Computed values

B2(a) → 2 B(a) over Mo(321) / r2SCAN+rVV10//rev-vdW-DF2 (remark: not checked against measurements) / energy of reaction with all species adsorbed separately 0.19 eV
reduced-density amorphous InGaZnO4 (ρ = 5.53 g cm⁻³), H atom (neighbours Ga at 1.74 Å (which has 4 O), Zn at 1.83 Å (3 O), Zn at 2.14 Å (4 O); nearest O at 2.58 and 2.63 Å) at interstitial H (charge -1; as H on metal; nearest metals Ga at 1.7 Å, Zn at 1.8 Å, Zn at 2.1 Å, Zn at 3.3 Å and Ga at 3.7 Å) / LAK on r2SCAN geometries (remark: such values missed their lab check, which had only other elements; a learned potential made the glass; usually not the lowest form at this charge; includes a lasting rearrangement of the glass) / ²H quadrupole coupling constant C_Q 0.051 MHz / quadrupole asymmetry parameter η 0.40
formation of neutral [Zr(OH)4(H2O)2] and H⁺ from the [Zr(OH)3(H2O)3]⁺ cation in water / r2SCAN-D4/SMD//B3LYP-D4 with 12 explicit outer waters (remark: the same calculation in ωB97M-V/SMD missed its lab check; the method's mean absolute error on like measurements is 2.6 log units) / dissociation constant (pKa, 25 °C) 4.2
the third transition state in the aqueous cleavage of the Si-C bond of Si(OH)F2-CH2SiH3 (a cluster model of SiC or SiCO) by HF2⁻, 3 further explicit waters, etchant at 1 mol/L, associative path; at this point: Si-F forms / ωB97M-V/SMD//B3LYP-D4 / Wiberg index of the scissile Si–C bond to the leaving group 0.78 / IAO net charge q(Si) of the central atom 1.90 e / intrinsic atomic orbital (IAO) charge of the departing carbon -1.10 e / forming-bond Si–F Wiberg index 0.12
Lu-doped wurtzite AlN with Lu on 41.7% of cation sites, zero stress, single Al28Lu20N48 SQS, monodomain state / r2SCAN (remark: not checked against measurements) / stiffness tensor element c11 262 GPa / stiffness tensor element c12 131 GPa / stiffness tensor element c13 127 GPa / stiffness tensor element c33 200 GPa / stiffness tensor element c44 84 GPa
gas-phase reaction GaCl → Ga + Cl / r2SCAN-D4//PBE0-D3(BJ) (remark: not checked against measurements) / BDE_298 465.5 kJ mol⁻¹
amorphous Si3N4 with 4.3 NH2 and 4.3 NH per nm², reaction N-H* + HfCp2Me2 → N-Hf(C5H5)2Me* + CH4 (HfCp2Me2 = bis(cyclopentadienyl)dimethylhafnium) at a full inhibitor layer of acetylacetone (enol) (bound by Hacac + NH2* → C5H7O2* + NH3; 3.4 per nm²), less one molecule per cell,, 1.16 nm² cell / r2SCAN+rVV10 (remark: one patch of a glass that a learned potential made; the slab has a lower form) / d(H–C) of the reacting pair at the TS 1.36 Å / d(Hf–N) of the reacting pair at the TS 2.48 Å / d(N–H) of the reacting pair at the TS 1.29 Å / d(Hf–C) of the reacting pair at the TS 2.58 Å
pair of neutral Fe and Sn atoms in vacuum, lowest electronic state found, unrestricted calculation / scalar-relativistic r2SCAN (remark: spin-contaminated, so the true ground state's may differ) / Nα − Nβ at R = 0.3 Å 0.00 / Nα − Nβ at R = 1.4 Å 2 / Nα − Nβ at R = 1.5 Å 2 / Nα − Nβ at R = 1.6 Å 2 / Nα − Nβ at R = 1.8 Å 2 / Nα − Nβ at R = 2 Å 2